Calculated properties

When Fe20Zr3B6 (#225) is calculated with DFT (r2SCAN), the total magnetic moment per atom is 1.56 Bohr magnetons per atom.

When Zn9Cu2La (#141) is calculated with DFT (r2SCAN), the volume-normalised absorption cross-section of a small spherical particle in water over 400–700 nm is 12 μm²/μm³ and the volume-normalised absorption cross-section of a small spherical particle in water over 700–1350 nm is 3.4 μm²/μm³.

When Cu3V4O12 (Im-3) is calculated with r2SCAN+U, the total magnetic moment per atom is 0.05 Bohr magnetons per atom.

We ran r2SCAN+rVV10 on C12H10Br2O3 (#2) and found that its electron band mass is 8.90 m_e.

When V4MgO8 (#8) is calculated with r2SCAN+U, the elastic stiffness constant C11 is 181 GPa, the elastic stiffness constant C12 is 97.4 GPa, the elastic stiffness constant C13 is 101 GPa, the elastic stiffness constant C22 is 302 GPa, the elastic stiffness constant C23 is 102 GPa and the elastic stiffness constant C33 is 182 GPa.

When YFe2Co (R-3m) is calculated with DFT (r2SCAN), the N_4d(EF) of Y in states/(eV·Y atom) is 0.40, the N_3d(EF) of Fe in states/(eV·Fe atom) is 0.36 and the N_3d(EF) of Co in states/(eV·Co atom) is 0.29.

When C10H9ClN4S (#2) is calculated with r2SCAN+rVV10, the size of the Cl NMR quadrupolar coupling CQ is 68.8 MHz and the highest pure quadrupole resonance frequency of chlorine is 34.6 MHz.

We ran DFT (r2SCAN) on GaRu5Ti6 (#71) and found that its volume-normalised absorption cross-section of a small spherical particle in water over 400–700 nm is 7.4 μm²/μm³ and its volume-normalised absorption cross-section of a small spherical particle in water over 700–1350 nm is 3.0 μm²/μm³.

When Sn2Ru2SrB (#123) is calculated with DFT (r2SCAN), the free-carrier plasma energy without interband screening is 3.13 eV, the minimum Drude plasma frequency over polarization directions is 2.92 eV, the lowest-energy plasmon is 12.73 eV, the αs (opaque sample) is 54 %, the VLT (10 nm film) is 32 % and the hyperbolic bandwidth is 0.00 eV.

We ran r2SCAN+rVV10 on La6Sb5S (#12) and found that its ρλ along the worst axis is 48.4 ×10⁻¹⁶ Ω m².

When AgPtPd2B (#123) is calculated with DFT (r2SCAN), the electronic density of states N(EF) with SO coupling is 0.10 per eV per atom.

We ran r2SCAN+U on Fe5O7F3 (#31) and found that its mean Bader charge on iron atoms is 2.00 e, its mean Bader charge on oxygen atoms is -1.09 e and its mean Bader charge on fluorine atoms is -0.78 e.